Computed values

Calculations on the etch step (*N)2SiF2 + HF(g) → (*N)SiF3 + *NH (HF breaking the Si-N back bond; once the site has reacted with 1 HF) on amorphous Si₃N₄ terminated with 4.3 F atoms and 4.3 NH groups per nm² (at the Si that starts bonded to F at 1.58, F at 1.58, N at 1.72 and N at 1.74 Å, whose 1.72 Å bond breaks, 1.16 nm² cell) with r2SCAN+rVV10 (remark: one patch of a glass that a learned potential made; one site of one small amorphous model; the surface is metastable, as it has a lower form) yield a Hirshfeld charge of the reacting Si atom (at the transition state) of 0.55 e, a Hirshfeld charge of the reacting F atom (at the transition state) of -0.21 e and a Hirshfeld charge of the reacting H atom (at the transition state) of 0.10 e. Calculations on the etch step (*NH)2(*O)SiF + HF(g) → (*NH)(*O)SiF2 + *NH2 (HF breaking the Si-N back bond) on NH₂/OH/NH-terminated a-Si₂N₂O (1.7, 3.4 and 3.4 groups/nm², respectively) (at the Si that starts bonded to F at 1.59, O at 1.64, N at 1.69 and N at 1.71 Å, whose 1.71 Å bond breaks, 1.18 nm² cell) with r2SCAN+rVV10 (remark: one patch of a glass that a learned potential made; one site of one small amorphous model; the surface is metastable, as it has a lower form) yield a Hirshfeld charge of the reacting Si atom (at the transition state) of 0.55 e, a Hirshfeld charge of the reacting F atom (at the transition state) of -0.32 e and a Hirshfeld charge of the reacting H atom (at the transition state) of 0.09 e.